Computed values

Task: estimate the transition-state theory on r2SCAN+rVV10 result for the reaction Mo(CO)6 → Mo(CO)5* + CO* on Co(0001) precovered with one monolayer of H in threefold fcc hollows (A = 0.84 nm², P = 10 Pa) (remark: this method missed its lab check on sticking probabilities; another reaction may be faster; the product can fall back, so it assumes a further step that takes 1 s).
Answer: log10(net TOF / s⁻¹) at 150 °C, without competing reactions -11.6, log10(net TOF / s⁻¹) at 250 °C, without competing reactions -12.0, log10(net TOF / s⁻¹) at 350 °C, without competing reactions -12.3 and log10(net TOF / s⁻¹) at 450 °C, without competing reactions -12.5